amorphous In-Zn-O with In:Zn = 1:1, In atom (bonded to 6 O at 2.11 to 2.40 Å), quenched structure 5, no defects; r2SCAN (remark: such values missed their lab check, which had only other elements; a learned potential made the glass); indium-115 quadrupolar coupling C_Q: -207 MHz; quadrupole asymmetry parameter η: 0.60